Simulation summary

According to r2SCAN+U+rVV10, Cl8Fe2KV (No. 2) has a heat of formation of -1.4 eV/atom.
At the r²SCAN level, Ca14SrY (No. 38) shows a heat of formation of 0.0 eV/atom.
At the r²SCAN level, FePdAs6 (C2/m) shows a heat of formation of -0.2 eV/atom.
According to r²SCAN, HfSn(BO3)2 (R-3) has a heat of formation of -2.6 eV/atom.